DFT results

Calculations on Ag₄Zn₅Al (101) [P4/mmm] (film thickness 11.0 Å) with DFT (PBEsol) yield a workfunction of 4.33 eV.
Calculations on TaRh₂Zn (100) [I4/mmm] (film thickness 6.1 Å) with BLYP yield a workfunction of 4.23 eV.
Calculations on Ca₉In₄ (101) [I4/m] (film thickness 14.7 Å) with MS-B86bl yield a workfunction of 2.53 eV.
Calculations on Nb₂Ru₃In (110) [P4/mmm] (film thickness 6.7 Å) with HISS yield a workfunction of 4.76 eV.
Calculations on Y₃CBi (101̄0) [P6₃/mmc] (film thickness 11.7 Å) with DFT (PBEsol) yield a workfunction of 3.52 eV.
Calculations on Zr₂V₃Ru (101̄0) [P6₃/mmc] (film thickness 4.5 Å) with SG4 yield a workfunction of 3.36 eV.
Calculations on SrPdAl₃ (100) [I4mm] (film thickness 8.7 Å) with r2SCAN meta-GGA yield a workfunction of 3.75 eV.
Calculations on Ru₅Ni₃ (112̄0) [P6̄m2] (film thickness 5.3 Å) with DFT (PBEsol) yield a workfunction of 4.53 eV.
Calculations on a (010) film of LuNi (about 8 Å thick, with La for the outermost Lu) with PBEsol+SOC yield a workfunction of 2.96 eV.
With DFT-LDA, we obtain for a (112̄0)-cut slab of WTi₂VC₄ (film thickness ~8 Å) a workfunction of 4.22 eV.
Calculations on a (001) film of Ta3Mo (about 11 Å thick ({332} on the underlying cubic axes), with Hf for the outermost Ta) with DFT-LDA yield a workfunction of 3.73 eV.
Calculations on Mn₂FeGa (110) [Fm3̄m] (film thickness 6.1 Å) with SOGGA yield a workfunction of 4.56 eV.
With HSE06 hybrid DFT, we obtain for ordered TiIn₀.₈Ga₀.₂ (101) [P4/mmm] (film thickness 11.6 Å) a workfunction of 3.54 eV.
Calculations on VMo₄ (100) [C2/m] (film thickness 12.6 Å) with HISS yield a workfunction of 4.08 eV.
Calculations on a (010) film of HfZr3Nb (about 14 Å thick (on the ordered crystal's own axes), with Ta for the outermost Zr) with MS-B86bl yield a workfunction of 3.91 eV.
Calculations on the (10-10) surface of CrPdAs [P-62m] (22.4 Å film) with DFT (PBEsol) yield a workfunction of 4.59 eV.
Measurements on Fe2B (I4/mcm) find a work function of 3.3 eV. With DFT (PBEsol), we obtain for the (100) surface of Fe2B [I4/mcm] (5.0 Å film) a workfunction of 3.68 eV.
With HSE12, we obtain for MoMnGaC (112̄0) [P3̄m1] (film thickness 4.4 Å) (remark: doubtful) a workfunction of 4.10 eV.
Calculations on a two-dimensional (2D) nanosheet of ordered Zr₀.₅Ti₀.₅SeTe with DFT (PBEsol) yield a workfunction of 5.03 eV.
Calculations on the (001) surface of FeCo2Al8 [Immm] (10.6 Å film) with r2SCAN meta-GGA (remark: not the ground state; doubtful) yield a workfunction of 4.54 eV.
Calculations on WCoPt (010) [Imm2] (film thickness 9.2 Å) with mBEEF yield a workfunction of 4.84 eV.
With HSE06 hybrid DFT, we obtain for a (110) film of BaPdGa (about 10 Å thick (on the ordered crystal's own axes), with Ca for the outermost Ba) a workfunction of 2.69 eV.
Calculations on the (001) surface of HfTiAuN [Cmcm] (6.4 Å film) with DFT (PBEsol) yield a workfunction of 4.00 eV.
With HSE06 hybrid DFT, we obtain for the (100) surface of Pd5Se4 [P21/c] (12.9 Å film) a workfunction of 5.42 eV.
With DFT (PBEsol), we obtain for ordered Hf₀.₅Zr₀.₅As₀.₅P₀.₅ (112̄0) [R3m] (film thickness 7.3 Å) a workfunction of 3.99 eV.
Calculations on a two-dimensional (2D) nanosheet of Lu₂PbCl₂ [R3̄m] (2-layer) with r2SCAN+rVV10 yield a workfunction of 3.36 eV.
With r2SCAN meta-GGA, we obtain for the (10-10) surface of Pt2Te [P63/mmc] (13.5 Å film) a workfunction of 4.93 eV.
Calculations on CaPdGe (010) [P2₁/c] (film thickness 11.4 Å) with HSE06 hybrid DFT yield a workfunction of 3.53 eV.
With rVV10, we obtain for a two-dimensional (2D) nanosheet of TaWS₃Se [Cm] (2-layer) (remark: doubtful) a workfunction of 5.95 eV.
With optB88-vdW, we obtain for a (11-20) film of CaNbB4 (about 8 Å thick, with Ba for the outermost Ca) a workfunction of 2.73 eV.
With DFT (PBEsol), we obtain for Ni₄Si (110) [I4/m] (film thickness 3.8 Å) a workfunction of 4.81 eV.
With TASK, we obtain for the (100) surface of HfRhNiZn [I-4m2] (8.1 Å film) a workfunction of 3.96 eV.